First-principles data

Task: estimate the ωB97M-V/SMD//B3LYP-D4 result for the attack of H3PO4(aq) that breaks the Si–N bond of SiF3-NHSi(OH)3 (a cluster representing silicon nitride) (3 additional explicit water molecules, 1 M etchant, associative mechanism) (remark: this method missed its lab check).
Answer: electronic energy of the fourth transition state relative to the separated reactants (H transfer) -101.4 kJ/mol, electronic energy of the fourth intermediate relative to the separated reactants (adduct) -103.6 kJ/mol, electronic energy of the fifth transition state relative to the separated reactants (Si-N breaks) -70.7 kJ/mol and electronic energy of the product complex relative to the separated reactants -121.8 kJ/mol

Q: What does rev-vdW-DF2 with HSE06 band edges give for Ba on Si's site in Si2CN4 in Aea2 (with the pure elements as reservoirs) (remark: not converged with the cell's size; not checked against measurements)?
A: The formation energy with Fermi level in mid gap is 1.89 eV and the most stable charge with Fermi level in mid gap is -2 e.